DFT results

As$_2$SeS$_2$ (#8) | PBE+D3(BJ) | volume: 21.3 Å³/atom
(100) trisodium vanadate surface (#121), 12.5 Å film | DFT (LDA) | calculated band gap: 2.20 eV
YScInN$_3$, slab cut parallel to the (110) plane, about 10 Å thick, with Ga for the outermost Y | DFT-PBE | ionization energy: 4.57 eV
(100) WGeSi surface (#107), 8.2 Å film | revPBE | density of states within about 0.2 eV of the Fermi level: 0.555 states/eV per atom
Y$_2$Ru$_3$Ni (#166), neutral nickel-site vacancy, 24-atom cell, from the pure elements | PET-OMat-S (machine-learned potential) | defect formation energy: 1.96 eV
Li$_4$NF (#88) | PBE0@PBE | calculated widest gap near the Fermi level: 4.101 eV | calculated gap between filled and empty levels: 4.101 eV
Pt (Fm-3m), (111) surface, 6.9 Å film | DFT-PBEsol | density of states within about 0.2 eV of the Fermi level: 2.212 states/eV per atom
W2MoN3 (P-62m), (10-10) surface, 8.6 Å film | DFT-PBE | surface energy: 1.91 J/m2